First-principles data

Compound; Symmetry; Theory; Remark; Result
rhombohedral Ca₂Pt₃Cu; R-3m; SevenNet-0 (machine-learned potential); -; "c44 23.66 GPa; Hill-averaged Poisson ratio 0.373; longitudinal sound speed in the polycrystalline material 3.918 km s⁻¹; polycrystalline transverse sound velocity 1.766 km s⁻¹; ΘD (elastic) 223.7 K"
rhombohedral Hf₄Ti₄C₅; R3m; PET-MAD-S 1.6 (machine-learned potential); -; "c44 105.8 GPa; Hill-averaged Poisson ratio 0.178"
ScAlTe3; R-3; DFT (PBEsol); -; "c44 23.31 GPa; enthalpy of mixing ΔH_mix from the R-3 end members Sc₂Te₃ and Al₂Te₃ 34.09 meV atom⁻¹; Hill-averaged Poisson ratio 0.261; longitudinal sound speed in the polycrystalline material 3.575 km s⁻¹; polycrystalline transverse sound velocity 2.033 km s⁻¹; ΘD (elastic) 223.8 K"
AgBS2; I-42d; DFT (r2SCAN); -; "c44 17.14 GPa; Hill-averaged Poisson ratio 0.385; longitudinal sound speed in the polycrystalline material 5.302 km s⁻¹; polycrystalline transverse sound velocity 2.297 km s⁻¹; ΘD (elastic) 305.9 K"
tetragonal WFe₂Ni; I-4m2; SevenNet-l3i5 (machine-learned potential); -; "c44 152.6 GPa; Hill-averaged Poisson ratio 0.366; longitudinal sound speed in the polycrystalline material 5.710 km s⁻¹; polycrystalline transverse sound velocity 2.622 km s⁻¹; ΘD (elastic) 383.1 K"
trigonal Pd₃PtP₂Te₆; P-3m1; MACE-MPA-0 (machine-learned potential); -; "c44 16.65 GPa; highest phonon frequency at q = 0 for the cell used in the calculation 229.3 cm-1; enthalpy of mixing ΔH_mix from the P-3m1 end members Pd₂PTe₃ and Pt₂PTe₃ 4.687 meV atom⁻¹; Hill-averaged Poisson ratio 0.315; longitudinal sound speed in the polycrystalline material 2.940 km s⁻¹; polycrystalline transverse sound velocity 1.527 km s⁻¹"
rhombohedral SrZn₃; R-3m; MACE-MPA-0 (machine-learned potential); -; "c44 16.82 GPa; Hill-averaged Poisson ratio 0.273; longitudinal sound speed in the polycrystalline material 3.740 km s⁻¹; polycrystalline transverse sound velocity 2.090 km s⁻¹; ΘD (elastic) 241.8 K"
Cd2HgSSe2; P3m1; DFT-LDA; -; "c44 13.96 GPa; Hill-averaged Poisson ratio 0.375; longitudinal sound speed in the polycrystalline material 3.544 km s⁻¹; polycrystalline transverse sound velocity 1.587 km s⁻¹; ΘD (elastic) 178.4 K"
hexagonal ordered InTe₀.₅Se₀.₅; P6₃mc; MACE-MPA-0+D3(BJ) (machine-learned potential); -; "c44 6.05 GPa; Hill-averaged Poisson ratio 0.311"
hexagonal CsPo; P6₃/mmc; PBEsol+D3; -; "c44 5.52 GPa; Hill-averaged Poisson ratio 0.299; longitudinal sound speed in the polycrystalline material 2.128 km s⁻¹; polycrystalline transverse sound velocity 1.138 km s⁻¹; ΘD (elastic) 101.1 K"
Cu3Al2Te6; R3; PET-OMat-S (machine-learned potential); -; "c44 8.54 GPa; highest phonon frequency at q = 0 for the cell used in the calculation 299.8 cm-1; Hill-averaged Poisson ratio 0.355; longitudinal sound speed in the polycrystalline material 2.922 km s⁻¹; polycrystalline transverse sound velocity 1.384 km s⁻¹; ΘD (elastic) 151.9 K"
tetragonal Ti₄TaRu₅; P4/mmm; MACE-MPA-0 (machine-learned potential); -; "c44 75.48 GPa; Hill-averaged Poisson ratio 0.338; longitudinal sound speed in the polycrystalline material 5.883 km s⁻¹; polycrystalline transverse sound velocity 2.913 km s⁻¹; ΘD (elastic) 396.4 K"
tetragonal Ir₂AuZn₃; P4/mmm; PET-MAD-S 1.6 (machine-learned potential); -; "c44 78.07 GPa; Hill-averaged Poisson ratio 0.323; longitudinal sound speed in the polycrystalline material 4.169 km s⁻¹; polycrystalline transverse sound velocity 2.133 km s⁻¹; ΘD (elastic) 294.2 K"
trigonal HfTa₃C₂As₂; P3m1; PET-OMat-S (machine-learned potential); -; "c44 164.7 GPa; Hill-averaged Poisson ratio 0.234; longitudinal sound speed in the polycrystalline material 5.458 km s⁻¹; polycrystalline transverse sound velocity 3.216 km s⁻¹; ΘD (elastic) 432.9 K"
tetragonal InAl₂P₂As; I-4m2; SevenNet-l3i5 (machine-learned potential); -; "c44 43.97 GPa; Hill-averaged Poisson ratio 0.283; hardness (Vickers, empirical estimate) 5.331 GPa; longitudinal sound speed in the polycrystalline material 5.706 km s⁻¹; polycrystalline transverse sound velocity 3.141 km s⁻¹; ΘD (elastic) 363.2 K"
rhombohedral Ta₃V₃Nb; R-3; PET-OMat-S (machine-learned potential); -; "c44 28.72 GPa; highest phonon frequency at q = 0 for the cell used in the calculation 219.0 cm-1; enthalpy of mixing ΔH_mix from the R-3 end members Ta₆Nb and V₆Nb 22.53 meV atom⁻¹; Hill-averaged Poisson ratio 0.436; longitudinal sound speed in the polycrystalline material 4.189 km s⁻¹; polycrystalline transverse sound velocity 1.410 km s⁻¹"
rhombohedral Ni₂CuAl₄; R3m; EAM (force field); doubtful: it relaxed to a cell whose proportions differ from the given one's by over 8%; "c44 32.51 GPa; Hill-averaged Poisson ratio 0.326; longitudinal sound speed in the polycrystalline material 5.167 km s⁻¹; polycrystalline transverse sound velocity 2.628 km s⁻¹; ΘD (elastic) 360.2 K"
Sc4Ir2Rh; R-3m; PET-OMat-S (machine-learned potential); -; "c44 53.29 GPa; Hill-averaged Poisson ratio 0.350; longitudinal sound speed in the polycrystalline material 4.621 km s⁻¹; polycrystalline transverse sound velocity 2.219 km s⁻¹; ΘD (elastic) 279.0 K"
tetragonal KTlSe₂; I4/mcm; DFT (r2SCAN); -; "c44 9.36 GPa; Hill-averaged Poisson ratio 0.256; longitudinal sound speed in the polycrystalline material 2.647 km s⁻¹; polycrystalline transverse sound velocity 1.516 km s⁻¹; ΘD (elastic) 162.2 K"
tetragonal MnPd₂Au; P4/mmm; PET-OMat-S (machine-learned potential); -; "c44 79.36 GPa; Hill-averaged Poisson ratio 0.325"
rhombohedral Hf₄TeSe₃H₄I₄; R3m; rVV10; -; "c44 8.82 GPa; highest phonon frequency at q = 0 for the cell used in the calculation 1067 cm-1; enthalpy of mixing ΔH_mix from the R3m end members HfTeHI and HfSeHI 2.480 meV atom⁻¹; Hill-averaged Poisson ratio 0.267"
rhombohedral Pt₂AuSn₄; R-3m; PET-OMat-S (machine-learned potential); -; "c44 21.28 GPa; Hill-averaged Poisson ratio 0.379; longitudinal sound speed in the polycrystalline material 3.332 km s⁻¹; polycrystalline transverse sound velocity 1.470 km s⁻¹; ΘD (elastic) 174.1 K"
Au2Bi3; P63/mmc; DFT (PBEsol); -; "c44 8.53 GPa; Hill-averaged Poisson ratio 0.452; longitudinal sound speed in the polycrystalline material 2.684 km s⁻¹; polycrystalline transverse sound velocity 0.797 km s⁻¹; ΘD (elastic) 90.42 K"
Sc3GeN; P4/mbm; PET-MAD-S 1.6 (machine-learned potential); -; "c44 58.16 GPa; Hill-averaged Poisson ratio 0.269; longitudinal sound speed in the polycrystalline material 6.614 km s⁻¹; polycrystalline transverse sound velocity 3.716 km s⁻¹; ΘD (elastic) 485.0 K"